DFT results

Within r²SCAN on HSE06 geometries, a substitutional Zn impurity at the Si site in beta-Si3N4 (charge -1, spin 1/2, about Cs symmetry, nucleus: Si with 4 N at 1.72 to 1.74 Å, 1.74 Å from the atom with the most spin, mean of 2 alike) is found to have a N↑ − N↓ in the atom's Voronoi cell of 0.002 electrons.

the reaction Ru(EtCp)(dmpd)* → Ru(CH3C(CH)CHC(CH2)CH3)(EtCp)* + H* on Ru(0001) precovered with 5.0 H per nm² (1.59 nm² cell, dmpd: 2,4-dimethylpentadienyl) was studied in RPBE//rev-vdW-DF2 (remark: the search may have missed a lower arrangement of the layer; any barrier to entering the layer is left out), where its transition-state energy referenced to the vapour-phase reactant equals 1.85 eV.

As substituting for N at the 180° domain wall on (10-10) in wurtzite GaN (the zigzag inversion boundary IDB*, charge 0, one defect per 99 Å² of wall) was studied in PBEsol on r²SCAN+rVV10 geometries (remark: not checked against measurements), where its binding energy between defect and domain wall, E_b > 0 for attraction equals 0.022 eV and its defect energy offset between the two domains, magnitude equals 0.000 eV.

Within rev-vdW-DF2 on r²SCAN+rVV10 geometries, the reaction La-O + H2O → La-OH + H-O of one molecule with one La-O bond in non-crystalline LaAlO3 (mean over 2 typical bonds) (remark: barely checked against measurements; a learned potential made the glass; probably about 0.2 eV too low, to judge by coupled cluster on molecules; the search is unsure in glasses with a metal; many such bonds gave no path; the molecule may have easier ways to react; at some sites the attacked bond doesn't fully break; at some sites a higher saddle may lie on the way) is found to have a TS energy (relative to the isolated molecule and bare glass) of 0.32 eV.

Within r2SCAN, an O atom (bonded to 4 Zn; 3.54 Å from the defect) at an O vacancy holding one H (charge +1; as H on metal; the missing O was bonded to 1 In and 3 Zn; nearest metals In at 1.9 Å, Zn at 2.0 Å, Zn at 2.0 Å, Zn at 2.3 Å and Zn at 3.4 Å) in amorphous In-Zn oxide (In:Zn = 1:3) (remark: such values missed their lab check; a learned potential made the glass; includes a lasting rearrangement of the glass; the sign means little, as η is near 1) is found to have a ¹⁷O quadrupolar coupling constant C_Q of 3.34 MHz and an asymmetry η_Q of the quadrupole coupling tensor of 0.94.

A substitutional Sn impurity at the C site in 4H-SiC (P63mc) (4H polytype, hexagonal (h) C site, charge +1, 1 unpaired electron, no free-carrier scattering, 1e20 defects/cm³) was studied in r²SCAN + T-matrix and Boltzmann transport (remark: this method missed its lab check on dopants that give free carriers; the defect's scattering is probably a little low; leaves out scattering by the defect's spin or reorientation; rough, as its electronic state depends on the k-points), where its ⟨τ_ph-def⁻¹⟩ at 2 THz (IFC perturbation only) equals 0.82 ns⁻¹, its ⟨τ_ph-def⁻¹⟩ at 3 THz (IFC perturbation only) equals 4.7 ns⁻¹, its ⟨τ_ph-def⁻¹⟩ at 4 THz (IFC perturbation only) equals 18 ns⁻¹, its ⟨τ_ph-def⁻¹⟩ at 6 THz (IFC perturbation only) equals 130 ns⁻¹, its ⟨τ_ph-def⁻¹⟩ at 8 THz (IFC perturbation only) equals 260 ns⁻¹ and its ⟨τ_ph-def⁻¹⟩ at 12 THz (IFC perturbation only) equals 120 ns⁻¹.

the gas-phase ion-pair formation e⁻ + MePO3H2 → CH2P(O)(OH)2⁺ (rearranged) + H⁻ + e⁻ (parent molecule: methylphosphonic acid) was studied in CCSD(T)//ωB97X-D3(BJ) (remark: not checked against measurements), where its thermochemical threshold E_th(0 K) equals 11.93 eV.

Within LAK on r²SCAN geometries, an O atom (bonded to 3 In and 1 Ga; 3.23 Å from the defect) at an O vacancy holding one H (charge -1; as H on metal; the missing O was bonded to 1 In, 1 Ga and 1 Zn; nearest metals In at 1.9 Å, Ga at 2.1 Å, Zn at 2.1 Å, Ga at 2.8 Å and Ga at 3.2 Å) in amorphous InGaZnO4 (a-InGaZnO4) (remark: such values missed their lab check; a learned potential made the glass; it may ionize in a larger cell; metals trap two of the electrons, and in HSE06 such forms are almost never as stable as charge +1) is found to have a ¹⁷O quadrupolar coupling constant C_Q of 2.20 MHz.

Within TASK on r²SCAN geometries, heavily doped InAs (F-43m) with 1.56% substitution of In by C ([C] = 2.8×10²⁰ cm⁻³) (periodic array of neutral dopants, at the undoped r2SCAN+rVV10 lattice, no spin-orbit coupling) (remark: not checked against measurements; its carriers are neither clearly free nor bound) is found to have a relative conduction band velocity at E_F assuming one electron per dopant (doped over undoped, with the dopant-array band-folding correction) of 0.89, a conduction-band unfolding weight at the nominal Fermi energy for one electron per impurity of 77 %, a fraction of conduction-band weight on carbon at the level one electron per dopant would fill to of 2.1 % and a fraction of the conduction band on the replaced host atom prior to doping, at the filling level for one electron per dopant of 0.9 %.

Within optB88-vdW//rev-vdW-DF2, SiI(CH3)3 adsorbed on Mo(110) (remark: the same calculation in rev-vdW-DF2 missed its lab check on binding energies) is found to have a ΔG_ads (harmonic approximation, 200 °C, 10 Pa) of 0.05 eV, a ΔG_ads (harmonic approximation, 300 °C, 10 Pa) of 0.29 eV and a ΔG_ads (harmonic approximation, 400 °C, 10 Pa) of 0.53 eV.

Within PBEsol on HSE06 geometries, interstitial H (charge +1; 8.0 Å into the Si from the interface; nearest its centre are H at 0.0 Å, Si at 1.6 Å and Si at 1.6 Å) in a stack of Si4O5N2/Si(001) stack (remark: atoms' shifts narrowly missed their lab check; one small model of the interface) is found to have a mean initial-state Si 2p core-electron binding energy shift (ΔCEBE) induced by the defect on 2 atoms lying 4.1 Å from its centre of 0.30 eV.

bond scission in adsorbed CHCHCHC yielding CCHCHC* + H* on the Si/Ti-terminated (131) plane of the C54 polymorph of TiSi2 (Miller indices for a < b < c) was studied in optB88-vdW//rev-vdW-DF2 (remark: not checked against measurements), where its reaction energy for separately adsorbed reactants and products equals 0.52 eV.

Within r2SCAN, an ordinary near-interface As–As bond in Al2O3/In0.5Ga0.5As(001) (As-terminated substrate) (1.2 Å into the In0.5Ga0.5As from interface 1, the upper As-terminated (001) face of In0.5Ga0.5As against Al2O3, total charge 0, reaction: among the atoms of As-As + H2O, a step that breaks As-Al and O-H and forms As-H) (remark: one path at one site in one model; a more direct path may be much lower; not checked against measurements) is found to have an energy barrier from the initial state to the transition state of 0.43 eV and a reverse reaction barrier of 1.01 eV.

Within HISS, an O₂Si≡Si• centre near the SiO2/Si(001) interface, model 2 (0.9 Å into the amorphous SiO2 from interface 1, total charge 0, reaction: Si• + HF → Si-F + H) (remark: one path at one site in one model; a route with other bond changes is lower; the released atom ends up bonded, not free; an end point may not be fully relaxed; more than one step, with one saddle converged; the path dips below its start; not checked against measurements) is found to have an energy barrier from the initial state to the transition state of 1.11 eV.

An O atom (bonded to 1 In and 3 Zn; 2.73 Å from the defect) at an O vacancy (charge +2; the missing O was bonded to 1 In and 3 Zn; nearest metals Zn at 1.9 Å, In at 2.1 Å, Zn at 2.2 Å, Zn at 3.1 Å and Zn at 3.2 Å) in indium zinc oxide (amorphous, 1 In per 1 Zn) was studied in r2SCAN (remark: not checked against measurements; a learned potential made the glass; without the cell's charged background, about 0.2 eV higher per unit of positive charge; with the core hole its sign may differ), where its O 1s binding energy shift in the initial-state approximation, relative to the O mean in the pristine film equals 0.10 eV and its initial-state O 1s core-level shift (CLS) from the same atom's binding energy in the pristine structure equals 0.25 eV.

The cell's unreacted O-H bonds (4, held in place) around the step Mo(CO)6 → Mo(CO)5* + CO on hydroxylated α-cristobalite SiO2(101) (single silanols, 4.9 OH/nm²) (1.6 nm² cell) was studied in PBEsol Born charges (remark: not checked against measurements; rough, from few k-points), where its summed IR stretch intensity (before the step, E ⊥ surface) equals 24 km/mol.